crystal & symmetry & case & method & remark & result \\
\hline
Ta2V3Si & P63/mmc & neutral Ta vacancy, Ta-rich & DFT-r2SCAN & ends as V on Ta's site beside a vacancy of V & change in net magnetic moment 0.0 Bohr magnetons \\
Co5Rh & C2/m, #12 & - & r2SCAN + spin-orbit coupling & - & m_orb(Rh) for M ∥ [1 0 0.93] 0.065 Bohr magnetons; m_orb(Rh) for M ∥ [−0.21 0 1] 0.063 Bohr magnetons \\
AgCu3Ni4O12 & Im-3, #204 & - & DFT-r2SCAN & - & spin-wave stiffness 1130 meV Å²; exchange stiffness 5.1 pJ/m \\
BaMgIrSi & P4/nmm, #129 & - & DFT-r2SCAN & - & zz component of the Ir electric-field-gradient tensor in its principal axis system 13.3 ×10²¹ V/m²; EFG asymmetry parameter η at the Ir site 0.00; magnitude of e²qQ/h at the Ir site 262 MHz; highest pure quadrupole resonance frequency of iridium 131 MHz \\
Nb0.6Hf0.4O1.4N0.6/GaN interface & - & - & r2SCAN with hybrid band edges & a learned potential made the glass; this method missed its lab check & valence-band offset ΔEv (hole barrier) 0.036 eV \\
VMo3Ga2C2 & P3m1, #156 & - & r2SCAN + spin-orbit coupling & - & MAE density 0.066 MJ/m³; MCA energy 0.043 meV per magnetic atom \\
Ca3Rh2Ge3O12 garnet & - & at a temperature of 300 K & DFT-r2SCAN & - & frequency at 50% cumulative lattice thermal conductivity for 100 nm grains 87 cm⁻¹; frequency at 90% cumulative lattice thermal conductivity for 100 nm grains 204 cm⁻¹ \\
SrMnSnBr6 & P-31c & - & r2SCAN + spin-orbit coupling & - & mL(Mn) with spins along the c direction 0.013 Bohr magnetons; μ_orb of Mn (spins ∥ [1 −1 0]) 0.013 Bohr magnetons \\
alpha-CeIr2Si2 & - & - & DFT-r2SCAN & - & zz component of the Ir electric-field-gradient tensor in its principal axis system -7.17 ×10²¹ V/m²; EFG asymmetry parameter η at the Ir site 0.03; magnitude of e²qQ/h at the Ir site 141 MHz; highest pure quadrupole resonance frequency of iridium 70.8 MHz \\
Ba2P & Cmce & - & r2SCAN+rVV10 & - & magnetic moment per atom 0.00 μB/atom \\
VFeIr2 & P4/mmm, #123 & - & r2SCAN + spin-orbit coupling & - & MAE density 3.19 MJ/m³; MCA energy 0.53 meV per magnetic atom; μ₀H_K 19 T; hardness parameter κ 4.76; upper bound on (BH)_max 35 kJ/m³ \\
Ni2CoGa & I4/mmm, #139 & - & r2SCAN + spin-orbit coupling & - & MAE density -0.44 MJ/m³; MCA energy -0.12 meV per magnetic atom \\